DFT results

Ti<sub>2</sub>RaO<sub>5</sub> (No. 62) by HSE06 -> calculated band gap 4.99 eV
Zn<sub>4</sub>RbP<sub>3</sub> (No. 123) by DD-r²SCANH with spin-orbit coupling -> calculated band gap 1.08 eV
Zr2Se3S3 (Pm) by r²SCAN+D4 -> calculated band gap 0.86 eV
In<sub>3</sub>AsSe<sub>3</sub> (No. 8), start: r²SCAN by GW (G0W0 from r²SCAN) -> calculated band gap 1.12 eV
MgCd2Se3 (Imm2) by HSE06 -> calculated band gap 2.11 eV
PbHfS3 (Pnma) by an optimally tuned hybrid with spin-orbit coupling -> calculated band gap 1.99 eV
FeMn<sub>2</sub>Sr<sub>8</sub>N<sub>8</sub> (No. 12) by r²SCAN -> calculated band gap 0.00 eV
CdBa<sub>2</sub>As<sub>2</sub> (No. 36) by HSE06 -> calculated band gap 1.07 eV